Computed values

We ran GGA-PBEsol on the (100) surface of Hf4RuRh3 in I4/mmm (11.3 Å film) and found that its surface energy σ is 1.82 J/m^2.

When a neutral phosphorus self-interstitial in cubic YbP in Fm-3m (simulation box of 32 atoms) is calculated with r²SCAN, the maximum change in position of a host atom is 0.326 Å.